Formula & Space group & Case & Method & V/N [A^3/atom] \\
\hline
Au$_{2}$MgLi & Cmmm & - & MACE-MPA-0 (machine-learned potential) & 16.7 \\
NiRh$_{2}$MgC & P4/mmm & - & MS1 & 12.3 \\
TiPt2Cu & I4/mmm & - & vdW-DF3-opt2 & 14.2 \\
Cd4Hg3S6Se & R3m & at 1 GPa & GAM & 27.5 \\